Simulation summary

| crystal | space group | functional | ionization potential [eV] |
|---|---|---|---|
| Nb1 S4 Tl3(110) surface | Fdd2 | r2SCAN+rVV10 | 5.09 |